First-principles data

monoclinic Si5S6 (#12) / PBEsol / near-Fermi-level density of states (DOS, window half-width ≈ 0.4 eV): 0.287 states/eV per atom
Ta2Pt2S6TeSe (Cm) / r2SCAN+D3(BJ) / E_form: -0.71 eV atom⁻¹
ZrTiVN3 (P-3m1), P-3m1 order with 33% unlike pairs / optB86b-vdW / near-Fermi-level density of states (DOS, window half-width ≈ 0.4 eV): 0.561 states/eV per atom
tetragonal BiZnSrF (#129) / r2SCAN+SOC / E_form: -1.84 eV atom⁻¹
tetragonal Ba6SiGeO2 (#121), uniaxial strain ε = +3% along [110] / HSE12s / calculated band-gap energy: 0.20 eV
orthorhombic AgPdRhZr (#47) / WC / calculated band-gap energy: 0.00 eV
orthorhombic Re3TaTi (#42) / r2SCAN / unit-cell edge length a: 3.125 Å / unit cell dimension b: 4.520 Å / c: 21.89 Å / volumetric mass density: 16.92 g cm⁻³ / mean nearest-neighbour distance: 2.672 Å / shortest Ta–neighbor distance in the first coordination shell: 2.726 Å
monoclinic InB3N4 (#8) / HSE06 / calculated band-gap energy: 1.44 eV
tetragonal Zn4ScAs2 (#136) / r2SCAN / E_form: -0.16 eV atom⁻¹
monoclinic C18H8O4 (#14) / HSE06+D3 / average volume per atom: 10.3 Å³/atom
monoclinic PbCs2Cl4 (#12) / PBEsol / frequency of the lowest Γ-point optical mode (negative values denote imaginary frequencies): 39.64 cm-1 / mean high-frequency relative permittivity: 3.315 / long-wavelength refractive index n_∞ averaged over polarisation directions: 1.821
monoclinic Ni3Sb4 (#12), pressure: 7.5 GPa / r2SCAN / average volume per atom: 17.5 Å³/atom
monoclinic Hg3SbI3 (#6) / PBEsol (remark: without LO-TO splitting) / highest Γ-point phonon frequency: 177 cm-1
orthorhombic RuCaN3 (#63), keeping the CaFeN3 lattice / r2SCAN / calculated band-gap energy: 0.00 eV
tetragonal Ga3Zn (#123), uniaxial strain ε = +1.5% along [110] / r2SCAN / unit-cell edge length a: 2.768 Å / c: 8.889 Å / volumetric mass density: 6.695 g cm⁻³ / mean nearest-neighbour distance: 2.768 Å / shortest Zn–neighbor distance in the first coordination shell: 2.768 Å / maximum first-shell Zn–neighbour separation r_max: 2.861 Å
hexagonal ZnFe6Si (#187) / PBEsol+DMFT / largest long-lived d-shell local moment in the paramagnetic state: 1.301 μB / max. d-shell μ_inst: 2.099 μB / mass enhancement m*/m: 3.270
TaPt6Pb (Amm2), -0.5% biaxial strain in the (100) plane / r2SCAN / maximum first-shell Pt–neighbour separation r_max: 3.081 Å / out-of-plane strain normal to (100): 0.587 %
monoclinic C2H4Sb4 (#14), +1% biaxial strain parallel to (010) / HSE06+D3(BJ) / calculated band-gap energy: 0.00 eV
TaNbVN3 (P3m1), +0.5% biaxial strain in the (0001) plane / r2SCAN-L / near-Fermi-level density of states (DOS, window half-width ≈ 0.2 eV): 0.092 states/eV per atom
orthorhombic Sc2Se2Te (#71), -0.5% biaxial strain parallel to (001) / r2SCAN0 / calculated E_g^dir: 3.030 eV
cubic LaN2 (#225) / PET-OMat-S (machine-learned potential) (remark: doubtful: the cell is unstable against strain in DFT) / bulk modulus K: 92 GPa
monoclinic CrTi2HfC4 (#12) / PBEsol (remark: without LO-TO splitting) / highest Γ-point phonon frequency: 738 cm-1
tetragonal Cu2Ag2Co (#139), -1% biaxial strain parallel to (001) / r2SCAN / near-Fermi-level density of states (DOS, window half-width ≈ 0.2 eV): 0.395 states/eV per atom / spin polarisation near the Fermi level: -27.09 % / largest local magnetic moment (spin contribution): 1.854 μB / orbital magnetic moment of the most magnetic element: 0.084 μB / E_strained − E_unstrained: 0.708 meV/atom / average in-plane stress (σ_xx + σ_yy)/2 (tensile > 0): -0.981 GPa
trigonal In9BiNi5 (#157) / r2SCAN+rVV10 / near-Fermi-level density of states (DOS, window half-width ≈ 0.4 eV): 0.411 states/eV per atom